First-principles data

ferroelectric Pca2_1 Hf0.5Zr0.5O2(001) film sandwiched between O-terminated IrO2(100) electrodes under short-circuit conditions, 8 cation planes thick, ordered alloy, rutile IrO2 strained to fit the film, abrupt single-domain model, polarization counted from cubic fluorite, with 1/2 O added and 1/2 H added for each outermost cation at its top interface, polarized toward the top interface
functional: RPBE on r²SCAN+rVV10 geometries
remark: not checked against measurements; the reference film became distorted at an interface; includes any change in the interface's reconstruction
stoichiometric-to-hydroxylated interface energy change, referenced to O2 and H2 at 0 K, uncorrected: -1.35 eV per OH added